[HSE06 hybrid DFT] rutile SnO₂ (P4₂/mnm), mercury-on-tin substitution, ground-state configuration in each charge state (remark: not checked against measurements): transition level above valence band (0/-1) = 1.61 eV, pressure coefficient of the transition level's height above the valence band (0/-1) = 20 meV/GPa, pressure coefficient of the transition level's depth below the conduction band (0/-1) = 35 meV/GPa
[HISS] tetragonal SrTiO3 (I4/mcm), Rh on Ti's site, net spin 1 μB at charge 0 and 0 μB at charge -1 (remark: depends on the cell's size; may include a distortion of the host itself; this method missed its lab check): transition level above valence band (0/-1) = 1.57 eV, transition level below conduction band (0/-1) = 2.49 eV
[HSE06 hybrid DFT] GaAs, oxygen-on-arsenic substitution next to a silicon-on-gallium substitution, ground-state configuration in each charge state: transition level above valence band (+2/0) = 0.62 eV, pressure coefficient of the transition level's height above the valence band (+2/0) = -64 meV/GPa, pressure coefficient of the transition level's depth below the conduction band (+2/0) = 182 meV/GPa
[r2SCAN meta-GGA] 4H-SiC (P6₃mc), boron-on-carbon substitution next to a magnesium-on-silicon substitution, ground-state configuration in each charge state (remark: the pair may not be bound; one charge would lose its carrier to a band; not checked against measurements): transition level above valence band (-2/-3) = 2.64 eV, pressure coefficient of the transition level's height above the valence band (-2/-3) = 5 meV/GPa, pressure coefficient of the transition level's depth below the conduction band (-2/-3) = -2 meV/GPa